DFT results

beta-Ga₂O₃, technetium at the gallium position, charge +2, spin 1, on the Ga site with 6 O at a mean 2.00 Å, about C1 symmetry, nucleus: Ga with 6 O at 1.91 to 2.16 Å, 3.14 Å from the atom with the most spin by hybrid DFT (HSE06) => quadrupole coupling eQVzz/h of ⁶⁹Ga 14.0 MHz, field-gradient asymmetry η 0.83, net spin on the atom (in its Voronoi cell) 0.008 electrons, net s spin on the atom (in its PAW sphere) 0.005 electrons, net p spin on the atom (in its PAW sphere) 0.004 electrons, net d spin on the atom (in its PAW sphere) 0.001 electrons